Computed values

AlInS3 (P6_1)
functional: r2SCAN
energy offset between the first and second valence bands: 0.00 eV

ULa10S16 (P-4)
functional: r2SCAN
La 5d projected DOS at the Fermi level (states/eV per La atom): 0.53
La 4f projected DOS at the Fermi level (states/eV per La atom): 0.16
U 6d projected DOS at the Fermi level (states/eV per U atom): 0.35
U 5f projected DOS at the Fermi level (states/eV per U atom): 0.58
S 3p projected DOS at the Fermi level (states/eV per S atom): 0.040

CaTeSe2 (P4/mmm)
functional: HSE06
calculated band gap with SOC: 0.00 eV

IrNiCo2Sc4 (R-3m)
functional: r2SCAN
optical absorption per unit volume of a small spherical particle in water between 400 and 700 nm: 14 μm²/μm³
optical absorption per unit volume of a small spherical particle in water between 700 and 1350 nm: 6.7 μm²/μm³